Crystal	Space group	System	Theory	Remark	Result
non-crystalline GeS$_2$	-	one Ne atom, at one cell's lowest site, centred 3.33 Å from the nearest atom of the undisturbed glass, closest contact Ne to S 3.34 Å	PBE0-D3(BJ) on r²SCAN+rVV10 geometries	not checked against measurements; a learned potential made the glass	E(host + dissolved gas) − E(host) − E(free gas) -0.08 eV
Al$_3$Ni$_2$	P$\bar{3}$m1	bound B–vacancy pair, with the vacancy on the Al site,, the lowest of the inequivalent Al sites, B next to 6 Ni and 6 Al, including the vacancy's formation, B taken from B2H6 with release of H2, removed Al referred to the pure element	r²SCAN+rVV10 on rescaled r²SCAN geometries	not checked against measurements	energy of solution ΔE$_{sol}$ (ZPE not included) 2.10 eV; ΔE$_{sol}$ (with r2SCAN ZPE correction) 1.71 eV
Ti3SiC2	P63/mmc	Nb on Ti's site, the lowest of the inequivalent sites	r2SCAN	not checked against measurements	heat of solution of niobium (references: bulk Nb and bulk Ti) 0.44 eV
N$_6$Ta$_5$	P6$_3$/mcm	Ca interstitial	PBEsol on r²SCAN geometries	not checked against measurements	E$_{sol}$(Ca) vs. bulk Ca -0.12 eV
Re	P63/mmc	Mn on Re's site	optB86b-vdW on r²SCAN geometries	not checked against measurements	E$_{sol}$(Mn) vs. bulk Mn 0.31 eV
AlNTi$_2$	P6$_3$/mmc	O interstitial, most stable site, O next to 3 Al and 2 Ti, O taken from O2 gas	r²SCAN+rVV10 on rescaled r²SCAN geometries	not checked against measurements	energy of solution ΔE$_{sol}$ (ZPE not included) -3.90 eV; ΔE$_{sol}$ (with r2SCAN ZPE correction) -3.87 eV
TaC	Fm-3m	K on Ta's site	PBEsol on r²SCAN geometries	not checked against measurements	heat of solution of potassium (references: bulk K and bulk Ta) 6.87 eV
NbSi2	P6222	Fe on Si's site, rich limits set by the pure elements or spontaneous vacancies, ignoring other compounds	RPBE on r²SCAN geometries	not checked against measurements	defect formation energy of dissolved Fe, Nb-rich chemical potentials, bulk Fe reference 0.62 eV; defect formation energy of dissolved Fe, Si-rich chemical potentials, bulk Fe reference 1.41 eV